Simulation summary

[PBEsol on HSE06 geometries] zinc-blende Si₀.₅Ge₀.₅, Mn interstitial, an ordered alloy, charge +2, spin 5/2, about Td symmetry, nucleus: Mn with 4 Si at 2.51 to 2.52 Å and 6 Ge at 2.83 Å, part of the defect and with the most spin: spin-up minus spin-down electron count in the atom's Voronoi cell = 3.436 electrons
[PBE0-D3(BJ)/SMD//B3LYP-D4] Si–Si bond scission by aqueous OH⁻ in SiF₃-Si(SiH₃)₂GeH₃ (SiGe cluster model), explicit solvation by 3 further H2O, 1 mol dm⁻³ etchant, by an associative mechanism (remark: this method missed its lab check; no saddle was found, so a constrained structure stands in for it): free energy of TS1 (Si–O formation with H transfer) relative to the isolated reactants at 25 °C = 41.8 kJ/mol
[DD-PBE0 on HSE06 geometries] zircon-type HfSiO₄, complex of an Y dopant on a Hf site and a F dopant on an O site, charge -1, spin 1/2, about Cs symmetry, nucleus: Y with 7 O at 2.20 to 2.37 Å and 1 F at 2.34 Å, part of the defect, 4.19 Å from the atom with the most spin (remark: this charge is never the stable one; the isotropic part lacks core polarization): isotropic part of the ⁸⁹Y hyperfine tensor = -0.07 MHz, anisotropic ⁸⁹Y hyperfine parameter b (A∥ = a + 2b) = -0.02 MHz
[HSE06 on r2SCAN geometries] amorphous In-Ga-Zn oxide (In:Ga:Zn = 2:1:2), Ga atom (bonded to 5 O; 3.89 Å from the defect) at interstitial H (charge +1; as a hydroxyl; nearest metals Ga at 2.4 Å, Zn at 2.4 Å, Ga at 2.9 Å, Zn at 3.0 Å and In at 3.3 Å) (remark: such values missed their lab check; a learned potential made the glass): C_Q (e²qQ/h) of ⁷¹Ga = -18.8 MHz
[r2SCAN+rVV10] ordered GeSe₀.₇₅S₀.₂₅ (P1̄), W interstitial, chemically ordered alloy: nearest-neighbor W-S distance (charge state +4) = 2.40 Å, nearest-neighbor W-S distance (charge state +3) = 2.40 Å, nearest-neighbor W-S distance (charge state +2) = 2.38 Å, nearest-neighbor W-S distance (charge state +1) = 2.41 Å, nearest-neighbor W-Ge distance (charge state -2) = 2.46 Å, nearest-neighbor W-S distance (charge state -3) = 2.37 Å
[harmonic transition-state theory on rev-vdW-DF2] the reaction Rh(CH2CHCH2)(CO)2* → Rh(CO)2* + CH2CHCH2* on Rh(111) precovered with 7.9 CO per nm², 1.01 nm² cell (remark: this method missed its lab check on clean surfaces' barriers; the barrier may be too high, as the path starts above the reactants' lowest state; the layer rearranges into a higher form than its reference, and a lower one may exist; a lower path may have been missed; may be too fast, as any rise to the separated fragments isn't counted): log10 k_fwd (s⁻¹) at 200 °C = -7.5, log10 k_fwd (s⁻¹) at 300 °C = -3.3, log10 k_fwd (s⁻¹) at 400 °C = -0.4, log10 of the reactive sticking coefficient at 300 °C, neglecting site blocking by the layer = -4.9
[r²SCAN] α-Al₂O₃, complex of an Y dopant on an Al site and a Ca dopant on an Al site, defect charge of -1: net Bader charge of one oxygen atom located 1.2 Å from the centre of the defect = -1.55 e, net Bader charge of one oxygen atom located 2.0 Å from the centre of the defect = -1.63 e, net Bader charge of one oxygen atom located 2.1 Å from the centre of the defect = -1.64 e, net Bader charge of one aluminum atom located 2.3 Å from the centre of the defect = 2.51 e, net Bader charge of one aluminum atom located 2.5 Å from the centre of the defect = 2.51 e, net Bader charge of one oxygen atom located 2.6 Å from the centre of the defect = -1.61 e
[HSE] cubic Y₂O₃ (Ia3̄), complex of a Ge dopant on an Y site and a F dopant on an O site, ground-state configuration in each charge state (remark: the supercell may bias an open shell's anisotropy; not checked against measurements): E_f(strained) − E_f(unstrained) for q = -1 at E_F = E_VBM, hydrostatic ΔV/V_0 = -1.5% = 105 meV, E_f(strained) − E_f(unstrained) for q = -1 at E_F = E_VBM, hydrostatic ΔV/V_0 = +1.5% = -113 meV, strain-induced change in formation energy of the defect in charge state -1 with the Fermi level at the valence band maximum, most favourable orientation, (001) biaxial strain of -2% = 35 meV, strain-induced change in formation energy of the defect in charge state -1 with the Fermi level at the valence band maximum, most favourable orientation, (001) biaxial strain of +2% = -292 meV, change in defect formation energy at -1% strain under uniaxial stress along [110] for charge state -1, most favorable orientation, Fermi level at the VBM = -24 meV, change in defect formation energy at +1% strain under uniaxial stress along [110] for charge state -1, most favorable orientation, Fermi level at the VBM = -71 meV
[HSE] ordered Hf₀.₅Zr₀.₅O₂ (Pc), La dopant on a Zr site, μ_tot(q = +1) = 2 μB, μ_tot(q = 0) = 1 μB (remark: the same atoms are lower as another defect; the host also self-traps holes; from an extrapolated curve; such barriers missed their lab check, and real ones can be far lower): hole capture barrier E_b (classical, CCD, initial charge state q = 0) = 0.07 eV, hole capture barrier from Marcus theory (initial charge state 0) = 0.09 eV
[r2SCAN ΔSCF on r2SCAN+rVV10 geometries] SiO₂ (amorphous, dried, strained and exposed Si, free OH: 1.4/nm²), N atom (bonded to 2 H and C, and to Si of the surface; donating an H bond to O) of intact adsorbed (3-aminopropyl)triethoxysilane, surface coverage 0.69 nm⁻² (remark: not checked against measurements; one small patch, and a learned potential made the glass; the surface is metastable, as it has a lower form): core-level N 1s binding-energy shift (relative to N bonded to 2 H and C in gaseous APTES) = 2.39 eV, initial-state part of the N 1s shift (relative to N bonded to 2 H and C in gaseous APTES) = 3.51 eV, final-state (screening) part of the N 1s shift (relative to N bonded to 2 H and C in gaseous APTES) = -1.12 eV
[r²SCAN] Te-site-doped CdTe (F-43m) with 2.3×10²⁰ As atoms per cm³ (1.56% of that sublattice), neutral dopants in a periodic supercell, lattice constants fixed at the undoped r2SCAN+rVV10 values, without SOC (remark: not checked against measurements): calculated forbidden energy gap of the dopant-free host = 1.208 eV
[HSE] HfO2 (Pca21), N on O's site next to Sr on Hf's site, charge 0, spin 1/2, on the O site with 3 Hf at a mean 2.10 Å, about C1 symmetry, nucleus: Hf with 6 O at 1.99 to 2.25 Å and 1 N at 2.16 Å, 2.16 Å from the atom with the most spin (remark: the electron may be partly the host's own; the isotropic part lacks core polarization): A_iso(¹⁷⁷Hf) = -14.9 MHz, ¹⁷⁷Hf anisotropic hyperfine parameter b (A∥ = a + 2b) = -0.47 MHz
[optB88-vdW//rev-vdW-DF2] dissociation of adsorbed H₂ into 2 adsorbed H atoms on Mo(321) at a Br precoverage of 7.2 nm⁻², surface cell area 1.11 nm² (remark: not checked against measurements): energy of reaction with all species adsorbed separately = -1.25 eV
[r2SCAN+rVV10] hexagonal La₂O₃(0001) dosed from the pristine state to 5.8 adsorbed HF per nm², removal of one surface atom as LaF3(g), 1.20 nm² surface cell (remark: not checked against measurements; a rebuilt layer, which a real surface needn't reach; an upper bound): E_removal (easiest site found, any ligands from the surface) = 8.54 eV
[optB88-vdW//rev-vdW-DF2] the reaction IrCl3* + Zn* → IrCl2* + ZnCl* on Ir(111) precovered with 15.5 Zn per nm², 1.03 nm² cell (remark: the same calculation in rev-vdW-DF2 missed its lab check on clean surfaces' barriers; it may split as it lands; the path may rise further; the barrier may be too low, as DFT didn't follow the whole path; only an estimate, as no saddle converged; the top lies below the separated reactants or products): E_a relative to separately adsorbed reactants = -0.67 eV
[RPBE on r2SCAN geometries] TiSi₂ (Cmcm), Rh solute, chemical-potential range limited by precipitation of the pure elements or by vacancies forming spontaneously, without other compounds as competing phases (remark: the same calculation in r2SCAN missed its lab check): Ti-rich equilibrium activation enthalpy of diffusion via V_Ti, with its most stable site as the zero of energy = 9.15 eV, activation energy for Si-vacancy-mediated diffusion at equilibrium under Ti-rich conditions, referenced to the most stable site = 1.30 eV, activation energy for Ti-vacancy-mediated diffusion at equilibrium under Si-rich conditions, referenced to the most stable site = 5.70 eV, Si-rich equilibrium activation enthalpy of diffusion via V_Si, with its most stable site as the zero of energy = 1.99 eV